Within r²SCAN, Sr4Pt2Ga3 (C2/m) is found to have a volume-normalised absorption cross-section of a small spherical particle in water over 400–700 nm of 31 μm²/μm³ and a volume-normalised absorption cross-section of a small spherical particle in water over 700–1350 nm of 5.8 μm²/μm³.
Within r²SCAN, Ba3Au2Ge2 (Immm) is found to have a volume-normalised absorption cross-section of a small spherical particle in water over 400–700 nm of 18 μm²/μm³ and a volume-normalised absorption cross-section of a small spherical particle in water over 700–1350 nm of 9.0 μm²/μm³.
Within r²SCAN, Sr2IrAl2 (R-3m) is found to have a volume-normalised absorption cross-section of a small spherical particle in water over 400–700 nm of 34 μm²/μm³ and a volume-normalised absorption cross-section of a small spherical particle in water over 700–1350 nm of 9.1 μm²/μm³.
ScRu2B3 (Cmcm) was studied in r²SCAN, where its volume-normalised absorption cross-section of a small spherical particle in water over 400–700 nm equals 8.0 μm²/μm³ and its volume-normalised absorption cross-section of a small spherical particle in water over 700–1350 nm equals 3.2 μm²/μm³.
Within r²SCAN, Sr2Rh4Sn3Sb (P-4m2) is found to have a volume-normalised absorption cross-section of a small spherical particle in water over 400–700 nm of 28 μm²/μm³ and a volume-normalised absorption cross-section of a small spherical particle in water over 700–1350 nm of 5.3 μm²/μm³.
NbWPd (P4/nmm) was studied in r²SCAN, where its volume-normalised absorption cross-section of a small spherical particle in water over 400–700 nm equals 8.6 μm²/μm³ and its volume-normalised absorption cross-section of a small spherical particle in water over 700–1350 nm equals 3.5 μm²/μm³.
Y6Sb5Se (C2/m) was studied in r²SCAN+rVV10, where its volume-normalised absorption cross-section of a small spherical particle in water over 400–700 nm equals 12 μm²/μm³ and its volume-normalised absorption cross-section of a small spherical particle in water over 700–1350 nm equals 3.9 μm²/μm³.
Within r²SCAN, Zr2Ni3CuAl2 (P3m1) is found to have a volume-normalised absorption cross-section of a small spherical particle in water over 400–700 nm of 11 μm²/μm³ and a volume-normalised absorption cross-section of a small spherical particle in water over 700–1350 nm of 7.3 μm²/μm³.
ScMg2ZrCu2Au2 (P-4m2) was studied in r²SCAN, where its volume-normalised absorption cross-section of a small spherical particle in water over 400–700 nm equals 25 μm²/μm³ and its volume-normalised absorption cross-section of a small spherical particle in water over 700–1350 nm equals 6.8 μm²/μm³.
CaRuP (P4/nmm) was studied in r²SCAN, where its volume-normalised absorption cross-section of a small spherical particle in water over 400–700 nm equals 18 μm²/μm³ and its volume-normalised absorption cross-section of a small spherical particle in water over 700–1350 nm equals 6.7 μm²/μm³.
Within r²SCAN, LaCoGa (P21/c) is found to have a volume-normalised absorption cross-section of a small spherical particle in water over 400–700 nm of 13 μm²/μm³ and a volume-normalised absorption cross-section of a small spherical particle in water over 700–1350 nm of 5.4 μm²/μm³.
Ti2Ta2In (I4/mmm) was studied in r²SCAN, where its volume-normalised absorption cross-section of a small spherical particle in water over 400–700 nm equals 16 μm²/μm³ and its volume-normalised absorption cross-section of a small spherical particle in water over 700–1350 nm equals 4.1 μm²/μm³.
Within r²SCAN, Hg3SnH4 (P-1) is found to have a volume-normalised absorption cross-section of a small spherical particle in water over 400–700 nm of 36 μm²/μm³ and a volume-normalised absorption cross-section of a small spherical particle in water over 700–1350 nm of 5.3 μm²/μm³.
Within r²SCAN, D03 PrMg3 is found to have a volume-normalised absorption cross-section of a small spherical particle in water over 400–700 nm of 18 μm²/μm³ and a volume-normalised absorption cross-section of a small spherical particle in water over 700–1350 nm of 5.1 μm²/μm³.
Within r²SCAN, YbAgSi (P-62m) is found to have a volume-normalised absorption cross-section of a small spherical particle in water over 400–700 nm of 14 μm²/μm³ and a volume-normalised absorption cross-section of a small spherical particle in water over 700–1350 nm of 9.1 μm²/μm³.
Within r²SCAN, Ag6Al5 (P1) is found to have a volume-normalised absorption cross-section of a small spherical particle in water over 400–700 nm of 13 μm²/μm³ and a volume-normalised absorption cross-section of a small spherical particle in water over 700–1350 nm of 2.2 μm²/μm³.
Within r²SCAN+rVV10, TaNbCTe2 (P3m1) is found to have a volume-normalised absorption cross-section of a small spherical particle in water over 400–700 nm of 12 μm²/μm³ and a volume-normalised absorption cross-section of a small spherical particle in water over 700–1350 nm of 4.2 μm²/μm³.
Within r²SCAN, Sr2PtZnN (P21/m) is found to have a volume-normalised absorption cross-section of a small spherical particle in water over 400–700 nm of 16 μm²/μm³ and a volume-normalised absorption cross-section of a small spherical particle in water over 700–1350 nm of 8.7 μm²/μm³.
Within r²SCAN, TiCr2B4 (Immm) is found to have a volume-normalised absorption cross-section of a small spherical particle in water over 400–700 nm of 14 μm²/μm³ and a volume-normalised absorption cross-section of a small spherical particle in water over 700–1350 nm of 4.6 μm²/μm³.
Pt2CoGa (I4/mmm) was studied in r²SCAN, where its volume-normalised absorption cross-section of a small spherical particle in water over 400–700 nm equals 13 μm²/μm³ and its volume-normalised absorption cross-section of a small spherical particle in water over 700–1350 nm equals 5.2 μm²/μm³.
ScHfP2 (I41/amd) was studied in r²SCAN, where its volume-normalised absorption cross-section of a small spherical particle in water over 400–700 nm equals 14 μm²/μm³ and its volume-normalised absorption cross-section of a small spherical particle in water over 700–1350 nm equals 14 μm²/μm³.
Within r²SCAN, ScNi2Cu3 (P6/mmm) is found to have a volume-normalised absorption cross-section of a small spherical particle in water over 400–700 nm of 16 μm²/μm³ and a volume-normalised absorption cross-section of a small spherical particle in water over 700–1350 nm of 5.1 μm²/μm³.
Within r²SCAN, Nb12MoSn3 (Pmmm) is found to have a volume-normalised absorption cross-section of a small spherical particle in water over 400–700 nm of 12 μm²/μm³ and a volume-normalised absorption cross-section of a small spherical particle in water over 700–1350 nm of 3.4 μm²/μm³.
Within r²SCAN, Y6RhSe3S2 (C2/m) is found to have a volume-normalised absorption cross-section of a small spherical particle in water over 400–700 nm of 25 μm²/μm³ and a volume-normalised absorption cross-section of a small spherical particle in water over 700–1350 nm of 12 μm²/μm³.